According to r2SCAN, a Zn atom (bonded to 4 O; 2.34 Å from the defect) at interstitial H (charge -1; as a hydroxyl; nearest metals Zn at 2.3 Å, Zn at 2.4 Å, In at 3.0 Å, Ga at 3.0 Å and In at 3.0 Å) in InGaZnO4 (amorphous, quench rate = 270 K/ps) (remark: not checked against measurements; a learned potential made the glass; metals trap two of the electrons, and in HSE06 such forms are almost never as stable as charge +1; without the cell's charged background, about 0.2 eV higher per unit of positive charge; with the core hole its sign may differ) has an initial-state Zn 1s core-level binding energy shift relative to the Zn average in the defect-free film of -0.09 eV and a Zn 1s binding energy shift without final-state effects, relative to the same atom in the absence of the defect of -0.08 eV.